Compound  Space group  System  Theory  Result
rhombohedral Ga$_4$TeSe$_2$S  #160  -2.25% uniaxial strain along [11-20], other dimensions held  PBE+D3(BJ)  mean distance to the nearest neighbour 2.453 Å; shortest distance from S to its first shell of neighbours 2.391 Å; longest distance from S to its first shell of neighbours 2.412 Å
gamma-Li$_3$PO$_4$  -  -3% biaxial strain in the (001) plane, other dimensions held  GGA-PBEsol  mean distance to the nearest neighbour 1.669 Å; shortest distance from O to its first shell of neighbours 1.540 Å; longest distance from O to its first shell of neighbours 1.548 Å
tetragonal SnOS  #129  on the lattice of MoOS  PBE+D3(BJ)  mean distance to the nearest neighbour 2.298 Å; mean distance from the Sn site to its 4 nearest neighbours 2.127 Å
zinc-blende FeN  #216  +1.5% biaxial strain in the (001) plane, other dimensions held  GGA-PBE  mean distance to the nearest neighbour 1.852 Å; shortest distance from Fe to its first shell of neighbours 1.852 Å; longest distance from Fe to its first shell of neighbours 1.852 Å
monoclinic Mo$_2$WTa  #10  +2% biaxial strain in the (001) plane, other dimensions held  r²SCAN  mean distance to the nearest neighbour 2.775 Å; shortest distance from Mo to its first shell of neighbours 2.774 Å; longest distance from Mo to its first shell of neighbours 2.830 Å
WS2  -  sheet, +1.2% biaxial strain in its plane  GGA-PBEsol  mean distance to the nearest neighbour 2.407 Å; height between the outermost atoms 3.110 Å; shortest distance from W to its first shell of neighbours 2.407 Å; longest distance from W to its first shell of neighbours 2.407 Å
HfZrNbN3  Imm2  +1.6% biaxial strain in the (001) plane, other dimensions held  GGA-PBE  mean distance to the nearest neighbour 2.263 Å; shortest distance from Hf to its first shell of neighbours 2.236 Å; longest distance from Hf to its first shell of neighbours 2.285 Å
LiRhO2  R-3m  on the lattice of LiCoO2  GGA-PBEsol  mean distance to the nearest neighbour 1.987 Å; mean distance from the Rh site to its 6 nearest neighbours 2.001 Å
orthorhombic AlGa$_2$As$_2$Sb  #44  -2.25% uniaxial strain along [100], other dimensions held  r²SCAN  mean distance to the nearest neighbour 2.479 Å; shortest distance from Ga to its first shell of neighbours 2.453 Å; longest distance from Ga to its first shell of neighbours 2.584 Å
hexagonal CuO  #194  +3% biaxial strain in the (0001) plane, other dimensions held  PBE+D3(BJ)  mean distance to the nearest neighbour 1.907 Å; shortest distance from O to its first shell of neighbours 1.906 Å; longest distance from O to its first shell of neighbours 1.908 Å
VSSe  -  2D slab  GGA-PBE  mean distance to the nearest neighbour 2.386 Å; height between the outermost atoms 3.179 Å; lattice constant a 3.257 Å; lattice constant b 5.672 Å; mean distance from the V site to its 6 nearest neighbours 2.424 Å
orthorhombic Ru$_2$Si$_3$  #60  +3.6% shear strain between [001] and [100]  GGA-PBEsol  mean distance to the nearest neighbour 2.346 Å; shortest distance from Si to its first shell of neighbours 2.310 Å; longest distance from Si to its first shell of neighbours 2.844 Å
HfMoS4  -  sheet, +2.25% biaxial strain in its plane  GGA-PBEsol  mean distance to the nearest neighbour 2.452 Å; height between the outermost atoms 3.109 Å; shortest distance from S to its first shell of neighbours 2.426 Å; longest distance from S to its first shell of neighbours 2.594 Å
Sn3S2Se  Immm  on the lattice of Pb3S2Se  GGA-PBEsol  mean distance to the nearest neighbour 2.952 Å; mean distance from the Sn site to its 6 nearest neighbours 2.985 Å
AlCl3  -  2D sheet, -1% biaxial strain in its plane  r²SCAN  mean distance to the nearest neighbour 2.316 Å; height between the outermost atoms 2.659 Å; shortest distance from Cl to its first shell of neighbours 2.316 Å; longest distance from Cl to its first shell of neighbours 2.316 Å
orthorhombic AlCu$_2$Co$_2$  #44  -1.5% uniaxial strain along [100], other dimensions held  GGA-PBEsol  mean distance to the nearest neighbour 2.448 Å; shortest distance from Co to its first shell of neighbours 2.409 Å; longest distance from Co to its first shell of neighbours 2.720 Å
Ti3Mo3Al4  Amm2  +1.12% shear strain between [001] and [100]  GGA-PBEsol  mean distance to the nearest neighbour 2.536 Å; shortest distance from Ti to its first shell of neighbours 2.558 Å; longest distance from Ti to its first shell of neighbours 3.345 Å
tetragonal Na$_2$Mg$_3$P$_2$S  #123  -2.4% biaxial strain in the (001) plane, other dimensions held  GGA-PBEsol  mean distance to the nearest neighbour 2.574 Å; shortest distance from Na to its first shell of neighbours 2.655 Å; longest distance from Na to its first shell of neighbours 3.253 Å
orthorhombic Cu$_3$Pd  #47  on the lattice of PdNi3  GGA-PBEsol  mean distance to the nearest neighbour 2.481 Å; mean distance from the Cu site to its 12 nearest neighbours 2.530 Å
rhombohedral MoW$_3$  #166  +2% biaxial strain in the (0001) plane, other dimensions held  r²SCAN  mean distance to the nearest neighbour 2.745 Å; shortest distance from W to its first shell of neighbours 2.745 Å; longest distance from W to its first shell of neighbours 2.793 Å
tetragonal Pd$_4$SiGe$_3$  #107  -2.4% uniaxial strain along [100], other dimensions held  GGA-PBE  mean distance to the nearest neighbour 2.547 Å; shortest distance from Pd to its first shell of neighbours 2.492 Å; longest distance from Pd to its first shell of neighbours 3.022 Å
monoclinic Ni$_4$CdMg$_3$O$_8$  #6  on the lattice of Mg3CdZn4O8  GGA-PBE  mean distance to the nearest neighbour 1.997 Å; mean distance from the Ni site to its 4 nearest neighbours 2.006 Å
HfCrAlC  P63mc  on the lattice of TiCrAlC  GGA-PBE  mean distance to the nearest neighbour 2.172 Å; mean distance from the Hf site to its 3 nearest neighbours 2.197 Å
InGa3Al2N6  Cm  +1% biaxial strain in the (001) plane, other dimensions held  GGA-PBE  mean distance to the nearest neighbour 1.957 Å; shortest distance from In to its first shell of neighbours 2.115 Å; longest distance from In to its first shell of neighbours 2.167 Å